DFT results

hydroxylated α-Al2O3(0001), with 15.3 bridging OH per nm², band of the O-H stretch of OH bonded to two Al (the higher in wavenumber of 2 such; 3 modes per cell) at the reacting site before the step O-H* + SiMe3Cl → O-SiMe3* + HCl, 1.4 nm² cell / rev-vdW-DF2 / average length of the stretching bonds 0.968 Å
monoclinic (P21/c) HfO2 with Al on 6.25% of the cation sites, compensating vacancies on 1.56% of the O sites and uncompensated vacancies on 1.56% of the O sites, stress-free, one quasi-random Hf30Al2O62 cell / HSE06 (remark: not checked against measurements) / pseudocubic lattice parameter, shortest axis 5.120 Å / pseudocubic lattice parameter bpc, with apc ≤ bpc ≤ cpc 5.133 Å / longest edge of the pseudocubic cell 5.295 Å